Simulation summary

r2SCAN predicts that PaNiC<sub>2</sub> (protactinium nickel carbide) [P4/nmm, no. 129] has a ΔH<sub>f</sub> of -0.34 eV/atom.
r²SCAN+rVV10 predicts that SrB2O4 [C2] has a ΔH<sub>f</sub> of -2.94 eV/atom.
r²SCAN+rVV10 gives KAlF<sub>4</sub> (potassium aluminum tetrafluoride) [P4/mbm, no. 127] a ΔH<sub>f</sub> of -3.69 eV/atom.
PBE gives K2CuVSe4 [Fddd] a ΔH<sub>f</sub> of -0.90 eV/atom.
PBE gives the Zr-Ti-Cu compound ZrTiCu<sub>2</sub> [P3m1, no. 156] a ΔH<sub>f</sub> of -0.11 eV/atom.
r2SCAN gives Li<sub>8</sub>CrO<sub>6</sub> (lithium chromium oxide) [P6<sub>3</sub>cm, no. 185] a ΔH<sub>f</sub> of -2.10 eV/atom.
r²SCAN+D4 gives As<sub>3</sub>PO<sub>2</sub>S<sub>4</sub> [P2<sub>1</sub>/m, no. 11] a ΔH<sub>f</sub> of -0.66 eV/atom.
r2SCAN predicts that Nb<sub>7</sub>Re<sub>3</sub>Ru<sub>2</sub>Ge<sub>6</sub> (niobium rhenium ruthenium germanide) [P1, no. 1] has a ΔH<sub>f</sub> of -0.41 eV/atom.
r²SCAN+rVV10 gives Cs2RbTe2 [R-3m] a ΔH<sub>f</sub> of -1.14 eV/atom.
r²SCANh predicts that Ca2CuO2F2 [I4/mmm] has a ΔH<sub>f</sub> of -2.98 eV/atom.
r2SCAN gives Nd<sub>2</sub>O<sub>2</sub>(O<sub>2</sub>) [C2/m, no. 12] a ΔH<sub>f</sub> of -3.08 eV/atom.
PBE predicts that GdTiSi [P4/nmm] has a ΔH<sub>f</sub> of -0.65 eV/atom.
r²SCAN+D4 gives BiAu<sub>3</sub>Se<sub>3</sub> (bismuth gold selenide) [R3c, no. 161] a ΔH<sub>f</sub> of -0.17 eV/atom.
r2SCAN predicts that VOsSi (vanadium osmium silicide) [Pnma, no. 62] has a ΔH<sub>f</sub> of -0.47 eV/atom.
r²SCAN+rVV10 predicts that HgTi<sub>4</sub>TaF<sub>4</sub> (mercury titanium tantalum fluoride) [Cm, no. 8] has a ΔH<sub>f</sub> of -1.95 eV/atom.
r²SCAN+rVV10 gives PbSnF<sub>8</sub> (lead tin fluoride) [C2/c, no. 15] a ΔH<sub>f</sub> of -2.35 eV/atom.
r2SCAN predicts that Mo<sub>4</sub>FeNiB<sub>4</sub> (molybdenum iron nickel boride) [P4/mnc, no. 128] has a ΔH<sub>f</sub> of -0.44 eV/atom.
PBE predicts that the Pd-Pt-Al compound PdPtAl [Pnma, no. 62] has a ΔH<sub>f</sub> of -0.86 eV/atom.
r2SCAN predicts that K<sub>3</sub>NaO<sub>2</sub> (potassium sodium oxide) [P4<sub>2</sub>/mcm, no. 132] has a ΔH<sub>f</sub> of -1.16 eV/atom.
r2SCAN gives KZnP [P213] a ΔH<sub>f</sub> of -0.49 eV/atom.
r2SCAN gives the Sr-In compound SrIn<sub>4</sub> [C2/m, no. 12] a ΔH<sub>f</sub> of -0.41 eV/atom.
r²SCAN+U predicts that TlNiCl3 [P63/mmc] has a ΔH<sub>f</sub> of -1.11 eV/atom.
r²SCAN+rVV10 predicts that MgMnSe2 [I-42d] has a ΔH<sub>f</sub> of -1.17 eV/atom.
r2SCAN predicts that CsFeP (cesium iron phosphide) [P4/nmm, no. 129] has a ΔH<sub>f</sub> of -0.43 eV/atom.